Calculated properties

DFT-PBEsol gives Ni₂ZrSc [Amm2, #38] a lowest ω_opt(Γ) (< 0 if imaginary) of 143.8 cm⁻¹.
DFT-PBEsol gives MoZnF₆ [R3̄, #148] a lowest ω_opt(Γ) (< 0 if imaginary) of 96.33 cm⁻¹.
PET-MAD-S 1.6 (machine-learned potential) predicts that Pd4AuIn [C2/m] (at 3 GPa) has a lowest ω_opt(Γ) (< 0 if imaginary) of 96.59 cm⁻¹.
DFT-PBEsol gives InYAgNaI₆ [R3, #146] ((0001) in-plane biaxial strain of -1%) a lowest ω_opt(Γ) (< 0 if imaginary) of 25.59 cm⁻¹.